Computed values

SrBaNCl in R3m, neutral Sr-site vacancy, cell size N_atoms = 28 by r²SCAN => net spin magnetic moment per cell 2 μ_B, largest local magnetic moment (spin contribution) 0.613 μ_B